First-principles data

Compound & Case & Method & Remark & Result \\
\hline
diamond-cubic Ge & substitutional Bi dopant neighboring a substitutional In dopant, at the measured lattice, charge 0, atom: Ge with 3 Ge at 2.42 to 2.43 Å and 1 In at 2.53 Å, 2.5 Å from the defect & r2SCAN ΔSCF & such values missed their lab check; one k-point can split like atoms by about 0.3 eV & core-level Ge 2p binding-energy shift (relative to the perfect crystal) -0.37 eV; initial-state part of the Ge 2p shift (relative to the perfect crystal) -0.33 eV; final-state (screening) part of the Ge 2p shift (relative to the perfect crystal) -0.04 eV \\
α-quartz GeO$_{2}$ & N incorporated on the O sublattice neighboring N incorporated on the O sublattice, charge 0, atom: Ge with 3 O at 1.75 to 1.77 Å and 1 N at 1.85 Å, 1.9 Å from the defect & HSE06 ΔSCF on r2SCAN geometries & such values missed their lab check & core-level Ge 2p binding-energy shift (relative to the perfect crystal) 0.00 eV \\
GeO$_{2}$-covered Ge(001) & Ge atom (bonded to 4 Ge at 2.48 to 2.59 Å; 1.3 Å into the Ge from the interface) in a stack & PBEsol ΔSCF on HSE06 geometries & atoms' shifts narrowly missed their lab check; one small model of the interface & core-level Ge 2p binding-energy shift (relative to the mean line inside the Ge) 0.17 eV; initial-state part of the Ge 2p shift (relative to the mean line inside the Ge) 0.15 eV; final-state (screening) part of the Ge 2p shift (relative to the mean line inside the Ge) 0.02 eV \\
SiO$_{2}$/strained-Si$_{0.75}$Ge$_{0.25}$(001) (in-plane lattice constant of Si) & Ge atom (bonded to 3 Si at 2.39 to 2.47 Å; 2.0 Å from the defect's centre; 6.6 Å into the Si0.75Ge0.25 from the interface) at a Ge vacancy (charge -1; spin moment 1 μB; 7.7 Å into the Si0.75Ge0.25 from the interface) in a stack & r2SCAN ΔSCF on HSE06 geometries & atoms' shifts narrowly missed their lab check; one small model of the interface; the alloy is an ordered stand-in; the mean of any spin-split line & core-level Ge 2p binding-energy shift (relative to the same atom without the defect) -0.79 eV \\
Al$_{2}$O$_{3}$-covered Ge(001) & Ge atom (bonded to 1 F at 1.77 Å, 1 O at 1.89 Å and 2 Ge at 2.45 to 2.54 Å; bonded to the added F; 0.1 Å into the amorphous Al2O3 from the interface) at a Ge dangling bond (backed by three Ge) with added F (charge 0; 0.4 Å into the amorphous Al2O3 from the interface) in a stack & PBEsol ΔSCF on HSE06 geometries & atoms' shifts narrowly missed their lab check; one small model of the interface; the defect has rebonded away from its first site & core-level Ge 2p binding-energy shift (relative to the same atom without the defect) 0.63 eV; initial-state part of the Ge 2p shift (relative to the same atom without the defect) 0.40 eV; final-state (screening) part of the Ge 2p shift (relative to the same atom without the defect) 0.23 eV \\
pseudomorphic Si0.5Ge0.5 on Si(001) & Ge atom (bonded to 2 Si at 2.40 to 2.41 Å and 2 Ge at 2.43 to 2.44 Å; 3.9 Å from the defect's centre; 4.9 Å into the Si0.5Ge0.5 from the interface) at a Si vacancy (charge -1; spin moment 1 μB; 2.1 Å into the Si0.5Ge0.5 from the interface) in a stack & PBEsol ΔSCF on HSE06 geometries & atoms' shifts narrowly missed their lab check; one small model of the interface; the mean of any spin-split line & core-level Ge 2p binding-energy shift (relative to the mean line inside the Si0.5Ge0.5 without the defect) -0.26 eV \\